{"formula": "Mn substituting for Al at the Σ5 (310)[001] symmetric tilt grain boundary in θ-CuAl2", "case": "substituting for Al 1.5 Å from the boundary plane, one solute atom per 0.91 nm²", "xc": "r2SCAN", "remark": "not checked against measurements", "segregation energy relative to a substitutional site in bulk CuAl2 (negative = favorable segregation) [eV]": -0.12}